Calculated properties

Within r2SCAN+rVV10, a 5-atom Nb cluster on Mo(110) (lowest heaped or upright form) is found to have a shortest Nb-Nb bond length in the cluster of 2.42 Å, a d_min(Mo_surf) of 2.43 Å, a cluster net charge from Bader analysis of 1.07 e, a sum of the Hirshfeld spin moments of the cluster atoms of 0.0 μ_B and an E_adh (vs. isolated cluster at its as-adsorbed geometry, positive if bound) of 18.61 eV.

a 2-atom Nb cluster on α-cristobalite SiO2(101) with 4.9 single silanols per nm² (lowest flat-lying form) was studied in r2SCAN+rVV10, where its shortest Nb-Nb bond length in the cluster equals 2.21 Å, its d_min(O_surf) equals 2.16 Å, its cluster net charge from Bader analysis equals 0.92 e, its sum of the Hirshfeld spin moments of the cluster atoms equals 1.6 μ_B and its E_adh (vs. isolated cluster at its as-adsorbed geometry, positive if bound) equals 1.93 eV.